We ran HSE06 on r2SCAN geometries on a Zn atom (bonded to 3 O; 3.98 Å from the defect) at interstitial H (charge -1; as a hydroxyl; nearest metals Zn at 2.4 Å, Ga at 2.5 Å, Zn at 2.6 Å, Ga at 2.7 Å and Zn at 2.7 Å) in amorphous In-Ga-Zn-O (In:Ga:Zn = 1:2:1) (remark: such values missed their lab check; a learned potential made the glass; it may ionize in a larger cell; metals trap two of the electrons, and in HSE06 such forms are almost never as stable as charge +1) and found that its zinc-67 quadrupolar coupling C_Q is 51.2 MHz.

We ran GGA-PBEsol on the band of the O-H stretch of weakly hydrogen-bonded OH bonded to Si (the lower in wavenumber of 2 such; one mode per cell) at the reacting site after the step O-H* + HfBr4 → O-HfBr3* + HBr on α-cristobalite SiO2(101) with 4.9 single silanols per nm² (1.6 nm² cell) (remark: not checked against measurements; the product may have lower forms) and found that its infrared intensity I$_⊥$ (per cell, field perpendicular to the surface plane) is 140 km/mol.